{"formula": "wurtzite GaN", "sg": "P63mc", "case": "B on Ga's site next to Mg on Ga's site, charge 0, spin 1/2, about C1 symmetry, nucleus: Ga with 4 N at 1.93 to 1.96 Å, 3.5 Å from the atom with the most spin", "xc": "DD-PBE0 on HSE06 geometries", "e²qQ/h for ⁶⁹Ga [MHz]": 3.82, "spin-up minus spin-down electron count in the atom's Voronoi cell [electrons]": -0.002}
{"formula": "β-Ga₂O₃", "sg": "C2/m", "case": "point defect Ag(Ga), charge -1, spin 1/2, on the Ga site with 6 O at a mean 2.00 Å, about C1 symmetry, nucleus: Ga with 6 O at 1.95 to 2.10 Å, 3.14 Å from the atom with the most spin", "xc": "DD-PBE0 on HSE06 geometries", "e²qQ/h for ⁶⁹Ga [MHz]": 14.5, "spin-up minus spin-down electron count in the atom's Voronoi cell [electrons]": -0.002}